[PBE0] Cr2YLaO6 (space group R3), at p = 7.5 GPa: total magnetic moment per atom = 0.00 μB per atom
[PBE+U] Al2Mn2BaO6 (space group I-42m): total magnetic moment per atom = 0.00 μB per atom
[PBE] CrYO3 (space group Pnma), ε_biax = -0.5% in the (001) plane (remark: not the ground state): total magnetic moment per atom = 0.60 μB per atom
[mBJ] Cr3Li2TeO8 (space group R-3m), ε_biax = +2.25% in the (10-10) plane: total magnetic moment per atom = 0.57 μB per atom
[r2SCAN] MnSrSbF (space group P4/nmm), ε_biax = +1.5% in the (001) plane: total magnetic moment per atom = 0.00 μB per atom
[PBEsol] calcite-type CrBO3: total magnetic moment per atom = 0.60 μB per atom
[PBE] ordered Cd0.5Zn0.5MnTe2 (space group R3m), +0.8% [11-20] uniaxial strain: total magnetic moment per atom = 1.25 μB per atom
[LAK] CrN (space group I4/mmm): total magnetic moment per atom = 0.00 μB per atom
[PBEsol] Cu3NbLi4O8 (space group C2/m), ε_biax = +3% in the (001) plane (remark: doubtful): total magnetic moment per atom = 0.18 μB per atom
[revTPSS] NiCoFe2 (space group P4/mmm): total magnetic moment per atom = 1.81 μB per atom
[PBE] NaCl-type CeTe, ε_biax = -0.75% in the (001) plane: total magnetic moment per atom = 0.47 μB per atom
[PBE] TaNb2FeC2 (space group P63/mmc): total magnetic moment per atom = 0.00 μB per atom
[PBEsol] ZnNi2Mn (space group Pmmm): total magnetic moment per atom = 1.08 μB per atom
[optB86b-vdW] Ni2CoFe (space group Pmm2), -0.5% [001] uniaxial strain: total magnetic moment per atom = 1.35 μB per atom
[PBE] CoFeB2 (space group P2_1/m), -0.75% [010] uniaxial strain: total magnetic moment per atom = 0.27 μB per atom
[r2SCAN] RuTiBa2O6 (space group P4/mmm), ε_biax = -1% in the (001) plane: total magnetic moment per atom = 0.20 μB per atom